DFT results

With hybrid DFT (HSE06), we obtain for ZrAgIn (F-43m) a computed bandgap energy of 0.1 eV.